Calculated properties

Within ωB97M-V/SMD//B3LYP-D4, the aqueous cleavage of the Sn-O bond of Sn(OH)-OSnOH (a cluster model of SnO) by water (3 further explicit waters, in pure water, hydrolysis) (remark: this method missed its lab check; no saddle was found, so a constrained structure stands in for it; includes the metal's uptake of water; the metal may hold too few waters; forms with a further bridge, which can be much lower, were left out) is found to have an electronic barrier to Sn–O bond scission measured from the separated reactants of -97.2 kJ mol⁻¹.